First-principles data

According to PBEsol, GaInZnTe3S (No. 1) has a highest phonon frequency at q = 0 for the cell used in the calculation of 297.9 cm⁻¹ and an alloy formation enthalpy from the I-4 parent compounds ZnInGaTe4 and ZnInGaS4 of 22.49 meV per atom. At the PBEsol level, CrRbTe2 (No. 160) shows a highest phonon frequency at q = 0 for the cell used in the calculation of 221.0 cm⁻¹ and a maximum local spin moment of 3.145 μB.